Calculated properties

RPBE gives a periodically ordered alloy containing 1 S_Mo per 16 Mo lattice sites in molybdenum (Im-3m, no. 229) (neutral Mo15S supercell, space group P4mm) a mean lattice constant a (of the host's cell) of 3.174 Å, a mean lattice constant b (of the host's cell) of 3.170 Å and a mean lattice constant c (of the host's cell) of 3.170 Å. RPBE predicts that a periodically ordered alloy containing 1 Y_Al per 4 Al lattice sites in aluminium nitride (P6_3mc, no. 186) (wurtzite phase, neutral Al3YN4 cell with P3m1 symmetry, Y ordered in complete (0001) layers) (remark: a plane has slipped, so the cell is no longer wurtzite) has a mean lattice constant a (of the host's cell) of 3.251 Å and a mean lattice constant c (of the host's cell) of 5.325 Å.